First-principles data

Within MACE-MPA-0 (machine-learned potential), BaSrLi2Bi2Te6 in Pm is found to have a transverse speed of sound in a polycrystal of 1.589 km/s and an elastic Debye temperature of 161.6 K.

Al1 C2 Ga1 Lu2 in Pm was studied in r2SCAN, where its transverse speed of sound in a polycrystal equals 3.253 km/s and its elastic Debye temperature equals 431.8 K.

VMoPt12Pd2 in I4/mmm was studied in MACE-MPA-0 (machine-learned potential), where its transverse speed of sound in a polycrystal equals 2.069 km/s and its elastic Debye temperature equals 278.3 K.

Within PBEsol, Ge1 Hf1 O8 Si1 Sn1 in Imm2 is found to have a transverse speed of sound in a polycrystal of 3.820 km/s and an elastic Debye temperature of 580.0 K.